Computed values

When SrAlB2O6 [R-3, #148] (with the lattice vectors of SrInB2O6) is calculated with r²SCAN, the mean distance to the closest neighbouring atom is 1.585 Å and the average of the 6 shortest interatomic distances from the Al site is 1.924 Å. When Hf3CN2 [I4/mmm, #139] (with the lattice vectors of Ti3CN2) is calculated with r²SCAN, the mean distance to the closest neighbouring atom is 2.125 Å and the average of the 6 shortest interatomic distances from the Hf site is 2.135 Å. When PbZn3S3Te [P3m1, #156] (with the lattice vectors of HgZn3S3Te) is calculated with r²SCAN, the mean distance to the closest neighbouring atom is 2.381 Å and the average of the 4 shortest interatomic distances from the Pb site is 2.748 Å. When MoIrGe (molybdenum iridium germanide) [F-43m, #216] (with the lattice vectors of TiIrGe) is calculated with r²SCAN, the mean distance to the closest neighbouring atom is 2.564 Å and the average of the 4 shortest interatomic distances from the Mo site is 2.564 Å. We ran HSE on SrCoS2O8 [C2/m, #12] (with the lattice vectors of BaCoS2O8) and found that its mean distance to the closest neighbouring atom is 1.615 Å and its average of the 10 shortest interatomic distances from the Sr site is 2.875 Å. When SrAu2O4 (strontium gold oxide) [I41/a, #88] (with the lattice vectors of BaAu2O4) is calculated with r²SCAN, the mean distance to the closest neighbouring atom is 2.127 Å and the average of the 8 shortest interatomic distances from the Sr site is 2.737 Å. We ran HSE on VGaF6 (vanadium gallium fluoride) [R-3, #148] (+2.25% equibiaxial strain in (0001), other strain components zero) and found that its mean distance to the closest neighbouring atom is 1.901 Å, its shortest F–X distance (X in the first shell) is 1.895 Å and its longest F bond length in the first coordination shell is 1.943 Å. We ran r²SCAN on orthorhombic LaYO3 [Pnma, #62] (+2.4% equibiaxial strain in (001), other strain components zero) and found that its mean distance to the closest neighbouring atom is 2.305 Å, its shortest Y–X distance (X in the first shell) is 2.266 Å and its longest Y bond length in the first coordination shell is 2.346 Å. We ran r2SCAN+D3(BJ) on AsOF [Pna21] (+3% uniaxial strain along [001], other dimensions held) and found that its mean distance to the closest neighbouring atom is 1.768 Å, its shortest O–X distance (X in the first shell) is 1.773 Å and its longest O bond length in the first coordination shell is 1.801 Å. We ran r²SCAN on LaNiSi2 (lanthanum nickel silicide) [R3m, #160] (with the lattice vectors of SrNiSi2) and found that its mean distance to the closest neighbouring atom is 2.530 Å and its average of the 11 shortest interatomic distances from the La site is 3.281 Å. When Li2H4O2BrI [Pmm2, #25] (ε = +1% along [001], all other strain components zero) is calculated with r²SCAN, the mean distance to the closest neighbouring atom is 1.507 Å, the shortest Li–X distance (X in the first shell) is 2.037 Å and the longest Li bond length in the first coordination shell is 2.055 Å. We ran r²SCAN on rhombohedral Bi [R-3m] (+3% uniaxial strain along [1-100], other dimensions held) and found that its mean distance to the closest neighbouring atom is 3.090 Å, its shortest Bi–X distance (X in the first shell) is 3.090 Å and its longest Bi bond length in the first coordination shell is 3.732 Å. We ran r²SCAN on LaRhAs (lanthanum rhodium arsenide) [I41md, #109] (-2.25% equibiaxial strain in (001), other strain components zero) and found that its mean distance to the closest neighbouring atom is 2.669 Å, its shortest Rh–X distance (X in the first shell) is 2.428 Å and its longest Rh bond length in the first coordination shell is 2.444 Å. When ZnCdSn2P3Sb [P1, #1] (with the lattice vectors of MgZnSn2P3Sb) is calculated with r²SCAN, the mean distance to the closest neighbouring atom is 2.475 Å and the average of the 4 shortest interatomic distances from the Cd site is 2.616 Å. We ran r²SCAN on Ag2ZnGeS2Te2 [Fmm2, #42] (with the lattice vectors of Ag2ZnSnS2Te2) and found that its mean distance to the closest neighbouring atom is 2.480 Å and its average of the 4 shortest interatomic distances from the Ge site is 2.469 Å. We ran GGA-PBEsol on Mg3CdO4 (magnesium cadmium oxide) [Imm2, #44] (with the lattice vectors of Mg3ZnO4) and found that its mean distance to the closest neighbouring atom is 1.983 Å and its average of the 5 shortest interatomic distances from the Cd site is 2.154 Å. When C15 NbCr2 [Fd-3m] (+1.6% uniaxial strain along [001], other dimensions held) is calculated with r²SCAN, the mean distance to the closest neighbouring atom is 2.587 Å, the shortest Nb–X distance (X in the first shell) is 2.871 Å and the longest Nb bond length in the first coordination shell is 3.010 Å. We ran r²SCAN on AuLi4 intermetallic [I4/mmm, #139] (with the lattice vectors of AuMg4) and found that its mean distance to the closest neighbouring atom is 2.867 Å and its average distance from the Li site to the atoms in its nearest-neighbour shell is 3.203 Å. We ran r²SCAN on Ge3C [P3m1, #156] (-2.4% equibiaxial strain in (10-10), other strain components zero) and found that its mean distance to the closest neighbouring atom is 2.091 Å, its shortest Ge–X distance (X in the first shell) is 1.975 Å and its longest Ge bond length in the first coordination shell is 2.382 Å. When PdAl intermetallic [P213, #198] (+0.75% shear deformation between [110] and [001]) is calculated with r²SCAN, the mean distance to the closest neighbouring atom is 2.555 Å, the shortest Pd–X distance (X in the first shell) is 2.549 Å and the longest Pd bond length in the first coordination shell is 3.007 Å. We ran rVV10 on IBr [P21/c] (on the lattice of ICl) and found that its mean distance to the closest neighbouring atom is 2.686 Å and its average distance from the Br site to the atoms in its nearest-neighbour shell is 2.767 Å. We ran r²SCAN on Ta2WTi intermetallic [Fm-3m, #225] (with the lattice vectors of Ta2WRu) and found that its mean distance to the closest neighbouring atom is 2.762 Å and its average of the 8 shortest interatomic distances from the Ti site is 2.762 Å. When rock-salt GaTe (+2.25% shear deformation between [001] and [110]) is calculated with r²SCAN, the mean distance to the closest neighbouring atom is 2.930 Å, the shortest Ga–X distance (X in the first shell) is 2.930 Å and the longest Ga bond length in the first coordination shell is 2.930 Å. We ran r²SCAN on Ga3Al4P3As4 [R3m, #160] (with the lattice vectors of In3Al4P3As4) and found that its mean distance to the closest neighbouring atom is 2.480 Å and its average of the 4 shortest interatomic distances from the Ga site is 2.499 Å. When Na2AgAsSe4 [I-4, #82] (with the lattice vectors of Na2AgAsS4) is calculated with r²SCAN, the mean distance to the closest neighbouring atom is 2.488 Å and the average distance from the Se site to the atoms in its nearest-neighbour shell is 2.309 Å. When ZnGa3 intermetallic [P-6m2, #187] (with the lattice vectors of ZnAl3) is calculated with r²SCAN, the mean distance to the closest neighbouring atom is 2.753 Å and the average of the 12 shortest interatomic distances from the Ga site is 2.824 Å. When TiHfGaAl intermetallic [Pmmm, #47] (with the lattice vectors of TiNbGaAl) is calculated with r²SCAN, the mean distance to the closest neighbouring atom is 2.799 Å and the average of the 12 shortest interatomic distances from the Hf site is 2.830 Å. We ran r²SCAN on BaPdSb (barium palladium antimonide) [P-6m2, #187] (with the lattice vectors of BaPdAs) and found that its mean distance to the closest neighbouring atom is 2.835 Å and its average of the 3 shortest interatomic distances from the Sb site is 2.519 Å. When InGaBP3 [P63mc] (-3% biaxial strain in the (0001) plane, other dimensions held) is calculated with r²SCAN, the mean distance to the closest neighbouring atom is 2.181 Å, the shortest Ga–X distance (X in the first shell) is 2.277 Å and the longest Ga bond length in the first coordination shell is 2.280 Å. When 4H-SnS2 (+2% equibiaxial strain in (0001), other strain components zero) is calculated with r2SCAN+D3(BJ), the mean distance to the closest neighbouring atom is 2.590 Å, the shortest S–X distance (X in the first shell) is 2.590 Å and the longest S bond length in the first coordination shell is 2.591 Å. We ran r²SCAN on GaAl3N3P [Cm] (+3% biaxial strain in the (010) plane, other dimensions held) and found that its mean distance to the closest neighbouring atom is 1.990 Å, its shortest P–X distance (X in the first shell) is 2.240 Å and its longest P bond length in the first coordination shell is 2.295 Å. When CaIn2S4 (calcium indium sulfide) [Cccm, #66] (with the lattice vectors of CaGa2S4) is calculated with r²SCAN, the mean distance to the closest neighbouring atom is 2.466 Å and the average of the 4 shortest interatomic distances from the In site is 2.453 Å.